DFT results

Crystal; System; Functional; Remark; Result
N in place of C at the interface of TiC(111) on 4H-SiC(000-1); 3.05×10¹⁴ per cm²; r2SCAN; "a lone dopant may differ; an idealized interface; this method failed its lab check on Si and Ge"; "energy difference between the impurity substituting for C in the 4H-SiC bulk region and the impurity at the main interface site (bulk minus interface) 1.92 eV; ΔE for C-site substitution in atomic layer 5 of 4H-SiC, referenced to the main interface site 1.84 eV; E(C site, 3rd atomic layer of 4H-SiC) − E(main interface site) 1.64 eV; E(C site, 1st atomic layer of 4H-SiC) − E(main interface site) 1.48 eV; energy for C-site substitution in the second TiC atomic layer with respect to the main interfacial site 0.00 eV; energy difference ΔE (C site in the bulk-like region of TiC minus main interfacial site) -0.58 eV"
Ge/Si(111) heterojunction with C on an interfacial Ge or Si site; 1.95×10¹⁴/cm²; HSE06; -; "energy on the substitutional site in the interior of Si relative to the main interface site 0.07 eV; relative energy (Si site in the 2nd Si atomic layer vs. main interface site) 0.05 eV; substitutional impurity energy in the first atomic plane of germanium, referenced to the principal interfacial site 0.00 eV; energy on the substitutional site in the interior of Ge relative to the main interface site 0.23 eV"
O_i at the Er3Si5(0001)/Si(111) interface; 1.3×10¹⁴/cm²; r2SCAN; "another sort of site lies lower; an idealized interface; this method failed its lab check"; "E(interstitial in Si interior) − E(main interface site) 1.75 eV; ΔE (main interface site → interfacial interstitial site) 0.00 eV; energy difference, bulk interstitial in Er3Si5 minus principal interface site 1.10 eV; energy difference ΔE (Si site in the bulk-like region of Er3Si5 minus main interfacial site) 0.82 eV"
Si(001)/CoSi2(001) heterointerface having a half plane of Co atoms, with Bi atoms occupying Si sites; 1.69×10¹⁴/cm²; r2SCAN; "the contact is strongly strained; an idealized interface; this method failed its lab check"; "energy on the substitutional site in the interior of Si relative to the main interface site 1.05 eV; relative energy (Si site in the 7th atomic layer of Si vs. main interface site) 0.94 eV; energy for Si-site substitution in the third atomic layer of Si with respect to the main interfacial site 0.61 eV; relative energy (Si site in the 2nd Si atomic layer vs. main interface site) 0.43 eV; substitutional impurity energy in the first atomic plane of silicon, referenced to the principal interfacial site 0.33 eV; energy for Si-site substitution in the second CoSi2 atomic layer with respect to the main interfacial site 0.00 eV"
platinum substitution for titanium at the Ti5Si3(0001)/Si(111) interface; 1.95×10¹⁴/cm²; r2SCAN; "another sort of site lies lower; the contact is strongly strained; a lone dopant may differ; an idealized interface; this method failed its lab check"; "energy on the substitutional site in the interior of Si relative to the main interface site 1.89 eV; relative energy E_rel at the titanium site in the 1st atomic plane of Ti5Si3 (main interface site taken as zero) 0.00 eV; energy difference (Ti site in the 3rd atomic plane of Ti5Si3 minus main interface site) 1.04 eV; energy difference, bulk interstitial in Ti5Si3 minus principal interface site 0.58 eV; energy difference ΔE (Ti site in the bulk-like region of Ti5Si3 minus main interfacial site) 1.15 eV"
H_i at the Y3Si5(0001)/Si(111) interface; 1.3×10¹⁴/cm²; HSE06; "an idealized interface; the same calculation in r2SCAN failed its lab check"; "E(interstitial in Si interior) − E(main interface site) 2.60 eV; ΔE (main interface site → interfacial interstitial site) 0.00 eV; energy difference, bulk interstitial in Y3Si5 minus principal interface site 0.64 eV"
platinum substitution for nickel at the NiGe(101)/Ge(111) interface; 1.79×10¹⁴/cm²; r2SCAN; "an idealized interface; this method failed its lab check"; "energy on the substitutional site in the interior of Ge relative to the main interface site 1.60 eV; energy for Ni-site substitution in the second NiGe atomic layer with respect to the main interfacial site 0.00 eV; energy difference ΔE (Ni site in the bulk-like region of NiGe minus main interfacial site) 0.28 eV"
tin occupying the germanium site at the interface of GaAs grown on (110)-oriented germanium; 1.46×10¹⁴/cm²; HSE06; -; "energy on the substitutional site in the interior of Ge relative to the main interface site 0.09 eV; relative energy (Ge site in the 2nd Ge atomic layer vs. main interface site) 0.08 eV; substitutional impurity energy in the first atomic plane of germanium, referenced to the principal interfacial site 0.00 eV"
N substituting for Si at the Sc3Si5(11-20)/Si(001) interface; 1.12×10¹⁴/cm²; r2SCAN; "another sort of site lies lower; an idealized interface; this method failed its lab check"; "ΔE (main interface site → interfacial interstitial site) -0.88 eV; substitutional site energy on the Si site at the interface, relative to the main interface site 0.00 eV; energy difference, bulk interstitial in Sc3Si5 minus principal interface site -0.47 eV; energy difference ΔE (Si site in the bulk-like region of Sc3Si5 minus main interfacial site) 0.20 eV"
Ge in place of Si at the interface of ScSi(010) on Si(001); 1.69×10¹⁴ per cm²; HSE06; "an idealized interface; the same calculation in r2SCAN failed its lab check"; "energy on the substitutional site in the interior of Si relative to the main interface site 0.14 eV; energy for Si-site substitution in the third atomic layer of Si with respect to the main interfacial site 0.18 eV; substitutional impurity energy in the first atomic plane of silicon, referenced to the principal interfacial site 0.00 eV; energy difference (Si site in the 3rd atomic plane of ScSi minus main interface site) 0.08 eV; energy difference ΔE (Si site in the bulk-like region of ScSi minus main interfacial site) 0.08 eV"
NiSi(001)/Si(001) interface with As substituted for Si; 1.12×10¹⁴/cm²; HSE06; "the contact is strongly strained; an idealized interface; the same calculation in r2SCAN failed its lab check"; "energy on the substitutional site in the interior of Si relative to the main interface site 0.94 eV; energy for Si-site substitution in the third atomic layer of Si with respect to the main interfacial site 0.15 eV; relative energy (Si site in the 2nd Si atomic layer vs. main interface site) -0.03 eV; substitutional impurity energy in the first atomic plane of silicon, referenced to the principal interfacial site 0.00 eV; energy difference ΔE (Si site in the bulk-like region of NiSi minus main interfacial site) 1.08 eV"
Al substituting for Si at the TiSi(101)/Si(001) interface; 1.69×10¹⁴/cm²; r2SCAN; "an idealized interface; this method failed its lab check"; "energy on the substitutional site in the interior of Si relative to the main interface site 1.24 eV; relative energy (Si site in the 7th atomic layer of Si vs. main interface site) 1.18 eV; energy for Si-site substitution in the third atomic layer of Si with respect to the main interfacial site 0.85 eV; substitutional impurity energy in the first atomic plane of silicon, referenced to the principal interfacial site 0.00 eV; relative energy E_rel at the silicon site in the 1st atomic plane of TiSi (main interface site taken as zero) 0.17 eV; energy difference ΔE (Si site in the bulk-like region of TiSi minus main interfacial site) 0.98 eV"
NiSi(001)/Si(001) interface with Te substituted for Si; 1.12×10¹⁴/cm²; r2SCAN; "a nearly equal site gives another shift; the contact is strongly strained; an idealized interface; this method failed its lab check"; energy difference ΔE (Si site in the bulk-like region of NiSi minus main interfacial site) 2.26 eV
Bi substituting for Si at the NiSi(100)/Si(111) interface; 1.3×10¹⁴/cm²; HSE06; "the contact is strongly strained; an idealized interface; the same calculation in r2SCAN failed its lab check"; "energy on the substitutional site in the interior of Si relative to the main interface site 0.93 eV; energy for Si-site substitution in the third atomic layer of Si with respect to the main interfacial site 0.39 eV; substitutional impurity energy in the first atomic plane of silicon, referenced to the principal interfacial site 0.00 eV; energy difference ΔE (Si site in the bulk-like region of NiSi minus main interfacial site) 1.40 eV"
substitutional Mg on the Ga site at the InAs/GaSb(001) interface; 1.33×10¹⁴/cm²; HSE06; -; "energy difference ΔE (Ga site in the bulk-like region of GaSb minus main interfacial site) 0.05 eV; energy on the Ga site in the fourth atomic layer of GaSb relative to the main interface site 0.04 eV; energy for Ga-site substitution in the second GaSb atomic layer with respect to the main interfacial site 0.00 eV"
H_i at the NiGe(101)/Ge(111) interface; 1.79×10¹⁴/cm²; r2SCAN; "an idealized interface; this method failed its lab check"; "E(interstitial in Ge interior) − E(main interface site) 1.61 eV; ΔE (main interface site → interfacial interstitial site) 0.00 eV; energy difference, bulk interstitial in NiGe minus principal interface site 0.73 eV"
substitutional Be on the Ga or In site at the In0.5Ga0.5P/GaAs(001) heterointerface; 1.56×10¹⁴/cm²; r2SCAN; -; energy difference ΔE (Ga site in the bulk-like region of In0.5Ga0.5P minus main interfacial site) 0.21 eV
interstitial Cu at the In0.5Ga0.5As/InP(001) interface; 1.43×10¹⁴/cm²; HSE06; -; "energy difference, bulk interstitial in InP minus principal interface site 0.02 eV; ΔE (main interface site → interfacial interstitial site) -0.05 eV; energy difference, bulk interstitial in In0.5Ga0.5As minus principal interface site -0.11 eV"
substitutional Ge on the Si site at the C49-TiSi2(131)/Si(111) interface; 1.3×10¹⁴/cm²; HSE06; "an idealized interface; the same calculation in r2SCAN failed its lab check"; "energy on the substitutional site in the interior of Si relative to the main interface site 0.05 eV; energy for Si-site substitution in the third atomic layer of Si with respect to the main interfacial site 0.01 eV; substitutional impurity energy in the first atomic plane of silicon, referenced to the principal interfacial site 0.00 eV; E_bulk − E_interface for a substitutional dopant on the Si site of C49-TiSi2, with E_interface taken at the main interface site 0.35 eV"
P substituting for Si at the NiSi(101)/Si(111) interface; 1.95×10¹⁴/cm²; r2SCAN; "an idealized interface; this method failed its lab check"; "energy on the substitutional site in the interior of Si relative to the main interface site 1.28 eV; energy for Si-site substitution in the sixth atomic plane of Si with respect to the main interfacial site 1.22 eV; energy for Si-site substitution in the third atomic layer of Si with respect to the main interfacial site 1.05 eV; substitutional impurity energy in the first atomic plane of silicon, referenced to the principal interfacial site 0.83 eV; relative energy E_rel at the silicon site in the 1st atomic plane of NiSi (main interface site taken as zero) 0.00 eV; energy difference ΔE (Si site in the bulk-like region of NiSi minus main interfacial site) 1.06 eV"
cobalt substitution for nickel at the NiSi(010)/Si(001) interface; 1.69×10¹⁴/cm²; HSE06; "an idealized interface; the same calculation in r2SCAN failed its lab check"; "energy for Ni-site substitution in the second NiSi atomic layer with respect to the main interfacial site 0.04 eV; energy difference (Ni site in the 3rd atomic plane of NiSi minus main interface site) 0.00 eV; energy difference ΔE (Ni site in the bulk-like region of NiSi minus main interfacial site) 0.09 eV"
Se substituting for Ge or Si at the interface of Ge grown on Si0.25Ge0.75(001); 1.59×10¹⁴/cm²; r2SCAN; the alloy is an ordered stand-in; "substitutional impurity energy in the first atomic plane of germanium, referenced to the principal interfacial site 0.09 eV; energy on the substitutional site in the interior of Ge relative to the main interface site 0.11 eV"
H as an interstitial at the interface of TiGe2(010) on Ge(001); 1.24×10¹⁴ per cm²; r2SCAN; "another sort of site lies lower; the contact is strongly strained; an idealized interface; this method failed its lab check"; "E(interstitial in Ge interior) − E(main interface site) 1.60 eV; relative energy E_rel at the germanium site in the 1st atomic plane of TiGe2 (main interface site taken as zero) -0.16 eV; ΔE (main interface site → interfacial interstitial site) 0.00 eV; energy difference, bulk interstitial in TiGe2 minus principal interface site 0.39 eV"
As_Si at the abrupt SiO2/Si(111) interface; 1.95×10¹⁴/cm²; r2SCAN; "energies inside the oxide are probably several eV too high; an idealized interface; this method failed its lab check"; energy difference ΔE (O site in the bulk-like region of SiO2 minus main interfacial site) 1.46 eV